First-principles data

| formula | space group | case | functional | density of states within about 0.4 eV of the Fermi level [states/eV per atom] |
|---|---|---|---|---|
| Ti₂Ru₃Al₃ | P-4m2, tetragonal | Pt_Ru (next to 4 Al, 4 Ru and 4 Ti), 1 in 12 | DFT (r2SCAN) | 0.577 |